the reaction Al(CH3CH(CH2)CH3)2(Cp)* → Al(CH3CH(CH2)CH3)2* + (Cp)* on Al/Ru-terminated RuAl(110) by harmonic transition-state theory on optB88-vdW//rev-vdW-DF2 (remark: the same calculation in rev-vdW-DF2 missed its lab check on barriers) => log10 of the backward rate constant in s⁻¹ (300 °C, per site at unit coverages) 8.3, log10 of the reaction probability per collision from the gas (300 °C) 0.0
the reaction NiCl2* → NiCl* + Cl* on Al/Ni-terminated NiAl(110) precovered with 3.2 CH3CH(CH2)CH3 per nm², 0.94 nm² cell by harmonic transition-state theory on r2SCAN+rVV10//rev-vdW-DF2 (remark: the same calculation in rev-vdW-DF2 missed its lab check on clean surfaces' barriers) => log10 of the backward rate constant in s⁻¹ (300 °C, per site at unit coverages) 6.8
reaction Mo(CH2CHCH2)Cp(CO)2* → MoCp(CO)2* + CH2CHCH2* on Mo(321) by harmonic transition-state theory on optB88-vdW//rev-vdW-DF2 (remark: the same calculation in rev-vdW-DF2 missed its lab check on barriers; DFT didn't follow the whole path) => log10 of the backward rate constant in s⁻¹ (300 °C, per site at unit coverages) -3.3
reaction Mo((CH3)3CN)2(N(CH3)2)2* → Mo((CH3)3CN)2(CH3NCH2)(N(CH3)2)* + H* on Si-terminated Mo5Si3(110) by harmonic transition-state theory on RPBE//rev-vdW-DF2 => log10 of the backward rate constant in s⁻¹ (300 °C, per site at unit coverages) 3.3, log10 of the reaction probability per collision from the gas (300 °C) -34.2